Compound  Space group  Theory  Result
Na$_2$TiO$_3$  C2/c  HSE06  calculated lowest direct bandgap 5.08 eV
Ni$_3$Si$_5$P  P3m1  r2SCAN, for the best-conducting or the mean polarisation  energy of the first plasmon for the polarisation of highest conductivity or averaged over polarisations 20.56 eV
NaC$_8$  R3m  r2SCAN+rVV10, for the best-conducting or the mean polarisation  energy of the first plasmon for the polarisation of highest conductivity or averaged over polarisations 2.36 eV
Ca$_2$PbF$_6$  Immm  HSE06  formation enthalpy -3.50 eV/atom